DFT results

According to detailed balance with unit sticking on r²SCAN+rVV10//rev-vdW-DF2, Ti(N(CH3)2)3Cp adsorbed on Si-terminated C54-TiSi2(111) (remark: the same calculation in rev-vdW-DF2 missed its lab check on binding energies) has a log10 of the desorption rate constant in s⁻¹ at 200 °C of 7.0, a log10 of the desorption rate constant in s⁻¹ at 300 °C of 9.3 and a log10 of the desorption rate constant in s⁻¹ at 400 °C of 10.8.